amorphous InGaZnO$_4$ generated with a cooling rate of 3 K/ps, Zn atom (bonded to 5 O at 1.97 to 2.28 Å), pristine structure from quench run 3 / LAK on r²SCAN geometries (remark: such values missed their lab check; a learned potential made the glass) / ⁶⁷Zn NMR quadrupolar coupling parameter C_Q 18.4 MHz